First-principles data

At the HSEsol+SOC level, an In$_{2}$BiO$_{5}$(110) slab [C2/c] (thickness t = 10.0 Å) (remark: doubtful: the cells may differ in a second way, such as a distortion that only some of them made, so their differences needn't come from the stated change) shows a calculated smallest valence-to-conduction band gap at the same k-point of 2.310 eV.
At the DFT (PBEsol) level, Co$_{2}$Pd$_{2}$Ni$_{5}$ [C2/m] shows an isotropic aggregate V$_{P}$ of 5.914 km s⁻¹, a v$_{t}$ (polycrystal) of 3.126 km s⁻¹ and an elastic Debye temperature θ$_{D}$ of 461.9 K.
According to r2SCAN meta-GGA, Si substituting for P in Ag2HPS4 [P1] (1 in 4) has a calculated largest energy gap near the Fermi level of 2.190 eV and a calculated E$_{gap}$ (HOMO-LUMO) of 0.000 eV.
At the r2SCAN meta-GGA level, In$_{Al}$ (4-fold site) in C2A [Ima2] (1/8 substitution) shows a unit cell dimension a of 14.73 Å, a cell parameter along the b axis of 5.387 Å, a lattice parameter c of 5.238 Å, an average bond length at the dopant site (4 nearest neighbors) of 2.023 Å and a change in average atomic volume of 2.390 %.